DFT results

We ran DFT-r2SCAN on S substituting for Sc at the Σ5 (310)[001] symmetric tilt grain boundary in L12 Al3Sc (1.89 solute atoms per nm²) and found that its shortest S-Al distance is 2.34 Å, its shortest S-Sc distance is 2.49 Å and its expansion normal to the boundary, relative to the clean one is 0.26 Å.